First-principles data

* beta-Si3N4, defect pair of a missing N atom and an O substitutional on N (VN–ON), charge +1, spin 1/2, on the N site with 3 Si at a mean 1.73 Å and the N site with 3 Si at a mean 1.74 Å, about Cs symmetry, nucleus: N with 3 Si at 1.71 to 1.73 Å, 2.79 Å from the atom with the most spin: DD-PBE0 on HSE06 geometries (remark: this charge is never the stable one) isotropic ¹⁴N hyperfine coupling a 27.7 MHz, axial ¹⁴N hyperfine coupling b (A∥ = a + 2b) 6.77 MHz, quadrupole coupling eQVzz/h of ¹⁴N -1.69 MHz, net spin on the atom (in its Voronoi cell) 0.125 electrons
* GaN, defect pair of a missing Ga atom and a Si substitutional on Ga (VGa–SiGa), charge +1, spin 3/2, about C1 symmetry, nucleus: N with 3 Ga at 1.92 to 1.94 Å, 3.6 Å from the atom with the most spin, mean of 2 alike: DD-PBE0 on HSE06 geometries (remark: a state with opposed spins is lower; the ground state is unsure) isotropic ¹⁴N hyperfine coupling a 10.7 MHz, axial ¹⁴N hyperfine coupling b (A∥ = a + 2b) 12.7 MHz, quadrupole coupling eQVzz/h of ¹⁴N 4.14 MHz, net spin on the atom (in its Voronoi cell) 0.840 electrons